Simulation summary

crystal & space group & functional & result \\
\hline
Na₂Se₃ & Cmc2₁ & PBE+D3 & computed band gap E_g 0.53 eV \\
ordered In₀.₂Ga₀.₈As & R3m & PBE & V/N 24.9 A^3/atom \\